Within HSE12s, palladium substituting for platinum (next to 6 Ag and 6 Pt) in Pt₇Ag₂ (P3̄1m) (1 of 21 replaced) is found to have a DOS near E_F (about ±0.4 eV) of 0.713 states/eV per atom.

Within r2SCAN, Ir substituting for Ru in Ca2RuNiGe2 (P-4m2) (1 in 4) is found to have a DOS near E_F (about ±0.4 eV) of 0.596 states/eV per atom.

Within HSE06, a neutral aluminum-site vacancy (site 3 of 3) in Ga₃Al₃N₅As (P3m1) (simulation box of 48 atoms) is found to have a DOS near E_F (about ±0.4 eV) of 0.065 states/eV per atom.

Within r2SCAN+SOC, lead substituting for antimony (4-fold site) in Sr₂Ag₄BiSb₃ (P4̄m2) (1 of 12 replaced) is found to have a DOS near E_F (about ±0.4 eV) of 0.234 states/eV per atom.

Ga substituting for Pt in fluorite-type PtSn2 (Fm-3m) (1 in 8) was studied in vdW-DF2 (remark: doubtful), where its DOS near E_F (about ±0.4 eV) equals 0.468 states/eV per atom.

Within BEEF-vdW, La6RhTe2 (P31m) is found to have a DOS near E_F (about ±0.4 eV) of 1.182 states/eV per atom.

Neutral antisite iridium on the zinc sublattice in Hf₄Ir₃Zn (I4/mmm) (simulation box of 32 atoms) was studied in MGGAC, where its DOS near E_F (about ±0.4 eV) equals 0.545 states/eV per atom.

A neutral tantalum-site vacancy (site 3 of 3) in Ta₆Nb₅ (C2/m) (simulation box of 33 atoms) was studied in HSE12s, where its DOS near E_F (about ±0.4 eV) equals 1.126 states/eV per atom.

Within r2SCAN, a neutral gold-site vacancy (site 2 of 2) in MgAu₆In (P6̄m2) (simulation box of 24 atoms) (remark: doubtful) is found to have a DOS near E_F (about ±0.4 eV) of 0.331 states/eV per atom.

Within PBEsol, sulfur substituting for nitrogen in CrWCN (P3m1) (1 of 9 replaced) is found to have a DOS near E_F (about ±0.4 eV) of 0.516 states/eV per atom.

Germanium substituting for silicon in TiNb₂Si₂ (P4/mbm) (1 of 12 replaced) was studied in HSE06, where its DOS near E_F (about ±0.4 eV) equals 0.241 states/eV per atom.

Within HISS, a neutral Pd vacancy in ZrCo4Pd (F-43m) (24-atom cell) is found to have a DOS near E_F (about ±0.4 eV) of 0.329 states/eV per atom, a spin polarization ratio near the Fermi energy of -9.86 %, a total spin magnetic moment of the cell of 24.14 μB and a maximum site-projected spin moment of 1.978 μB.

Within BEEF-vdW, Y6PSe3S2 (C2/m) is found to have a DOS near E_F (about ±0.4 eV) of 0.387 states/eV per atom.

Within revTPSS, neutral antisite rhodium on the gallium sublattice in Mg₃RhPd₂Ga₃ (P6̄2m) (simulation box of 27 atoms) is found to have a DOS near E_F (about ±0.4 eV) of 0.436 states/eV per atom.

Lead substituting for indium (site 3 of 4) in AgIn₄Bi (Pm) (dopant: Pb, 25%) was studied in OFR2, where its DOS near E_F (about ±0.4 eV) equals 0.437 states/eV per atom.

In substituting for Au (site 2 of 3) in La2Au4AgGa3 (C222) (1 in 12) was studied in PBEsol, where its DOS near E_F (about ±0.4 eV) equals 0.559 states/eV per atom.

Neutral antisite zinc on the platinum sublattice (4-fold site) in Ba₂Pt₃PdZn₄ (P4̄m2) (simulation box of 30 atoms) was studied in r2SCAN, where its DOS near E_F (about ±0.4 eV) equals 0.343 states/eV per atom.

Within HSE06, LuLi₂Ag₃ (P3̄m1) is found to have a DOS near E_F (about ±0.4 eV) of 0.419 states/eV per atom.

Within PBEsol, zinc substituting for gallium in ordered In₀.₇₅Ga₀.₂₅Bi (P4̄3m) (1 of 4 replaced) is found to have a DOS near E_F (about ±0.4 eV) of 0.485 states/eV per atom.

Within HSE06, neutral antisite lanthanum on the rhodium sublattice in La₂Rh₃Zn (R3̄m) (simulation box of 24 atoms) is found to have a DOS near E_F (about ±0.4 eV) of 0.444 states/eV per atom.

Within r2SCAN+D3(BJ), oxygen substituting for nitrogen (site 1 of 3) in Hf₂Zr₄CN₅ (Pmmm) (1 of 20 replaced) is found to have a DOS near E_F (about ±0.4 eV) of 0.304 states/eV per atom.

Tl substituting for Al in ScFe2Al4 (I4/mmm) (1 in 16) was studied in HSE06, where its DOS near E_F (about ±0.4 eV) equals 0.378 states/eV per atom, its spin polarization ratio near the Fermi energy equals -16.18 %, its total spin magnetic moment of the cell equals 20.88 μB and its maximum site-projected spin moment equals 2.930 μB.

Within optB86b-vdW, tantalum substituting for zirconium in Hf₃Zr₂Ge₃ (P6₃/mcm) (1 of 8 replaced) is found to have a DOS near E_F (about ±0.4 eV) of 0.520 states/eV per atom.

A neutral lanthanum-site vacancy in Ca₃La₂ (R3̄m) (simulation box of 35 atoms) was studied in LDA, where its DOS near E_F (about ±0.4 eV) equals 1.376 states/eV per atom.